Computed values

monoclinic Zn₃SeS₂ [Cc, #9] by r2SCAN+rVV10 -> compression modulus 76 GPa
Mn2RhSe4 [C2/m] by r2SCAN meta-GGA -> compression modulus 75 GPa